Computed values

ScHf5C6 (space group C2/m), Nb substituting for Hf (site 1 of 3), 1 in 20; DFT-HSE06 (remark: doubtful: it includes the strain energy of another functional's geometry); ΔE$_{sub}$ -0.17 eV